{"formula": "bare Si(001) slab with the (2×1) reconstruction", "case": "band of the antisymmetric C-H stretch of CH3 bonded to Si (2 modes per cell) at the reacting site after the step SiH3CH3(g) → SiH2CH3* + H* (at neighbouring atoms of two dimers in one row (bare Ge and bare Ge)), computational cell 2.4 nm² in area", "xc": "DFT-PBEsol", "remark": "not checked against measurements; the product may have lower forms", "infrared intensity I⊥ (per cell, field perpendicular to the surface plane) [km/mol]": 0.0}
{"formula": "gas-phase dissociation C2F5CH2OH⁺ → CF3CF2CH2⁺ (rearranged) + OH", "case": "parent molecule: 2,2,3,3,3-pentafluoro-1-propanol", "xc": "ωB97M-V//ωB97X-D3(BJ)", "remark": "not checked against measurements", "dissociation energy (T = 0 K) [eV]": 1.21}